Calculated properties

Within harmonic transition-state theory on rev-vdW-DF2, the reaction BH2F* → BHF* + H* on Ru(0001) (remark: this method missed its lab check on barriers; a reactant or product has no intact minimum) is found to have a log10 of the reaction probability per collision from the gas (300 °C) of 0.0.

Within harmonic transition-state theory on optB88-vdW//rev-vdW-DF2, the reaction Si3H8* → SiH3SiHSiH3* + H* on Si-terminated tetragonal MoSi2(112) precovered with 12.1 O per nm² (1.24 nm² cell) (remark: the same calculation in rev-vdW-DF2 missed its lab check on clean surfaces' barriers; the layer has a lower arrangement that the search missed; the surface itself rearranges; may include a further rebuilding of the surface) is found to have a log10 of the reaction probability per collision from the gas (300 °C, if the layer doesn't block it) of -8.3.

Within harmonic transition-state theory on r²SCAN+rVV10//rev-vdW-DF2, N2(ads) → 2 N(ads) on Ir(111) covered with 3.9 NH nm⁻² (cell cross-section 1.03 nm^2) (remark: the same calculation in rev-vdW-DF2 missed its lab check on clean surfaces' barriers; the barrier may be far too high, as the path may not begin at the reactant's lowest pose; counts from the reactant's rearranged layer; the top may be too high, as its layer is in a higher form than the reactant's; the search may have missed a lower arrangement of the layer) is found to have a log10 of the reaction probability per collision from the gas (300 °C, if the layer doesn't block it) of -23.8.

Within harmonic transition-state theory on optB88-vdW//rev-vdW-DF2, the reaction CH3OH* → CH3O* + H* on Mo(110) precovered with 2.7 CH2CHCH2 per nm² (1.12 nm² cell) (remark: the same calculation in rev-vdW-DF2 missed its lab check on clean surfaces' barriers; any barrier to entering the layer is left out) is found to have a log10 of the reaction probability per collision from the gas (300 °C, if the layer doesn't block it) of 0.0.

Within harmonic transition-state theory on rev-vdW-DF2, the reaction SiH3N(CH3)2* → SiH2N(CH3)2* + H* on Co/Si-terminated CoSi(100) precovered with 1.3 iPr-amd per nm² (1.56 nm² cell, iPr-amd: N,N'-diisopropylacetamidinate) (remark: this method missed its lab check on clean surfaces' barriers; may be too fast, as any rise to the separated fragments isn't counted) is found to have a log10 of the reaction probability per collision from the gas (300 °C, if the layer doesn't block it) of 0.0.

Within harmonic transition-state theory on r²SCAN+rVV10//rev-vdW-DF2, *CH3OH → *CH3O + *H on CO*-precovered Rh(111), 6.0 CO* nm⁻² (cell cross-section 1.01 nm^2) (remark: the same calculation in rev-vdW-DF2 missed its lab check on clean surfaces' barriers; any barrier to entering the layer is left out; the slab's lower magnetic state isn't used) is found to have a log10 of the reaction probability per collision from the gas (300 °C, if the layer doesn't block it) of -2.2.

Within harmonic transition-state theory on RPBE//rev-vdW-DF2, the reaction SiFI3* → SiFI2* + I* on Si-terminated tetragonal WSi2(112) (remark: the saddle is mainly another motion than the bond's breaking) is found to have a log10 of the reaction probability per collision from the gas (300 °C) of -10.9.

Ir(CH2CHCH2)3* → Ir(CH2CHCH2)2(CH2CHCH)* + H* on Al/Ir-terminated IrAl(110) with 2.8 preadsorbed CH2CHCH2 per nm² (cell cross-section 1.79 nm^2) was studied in harmonic transition-state theory on RPBE//rev-vdW-DF2 (remark: may be too fast, as any rise to the separated fragments isn't counted), where its log10 of the reaction probability per collision from the gas (300 °C, if the layer doesn't block it) equals -19.6.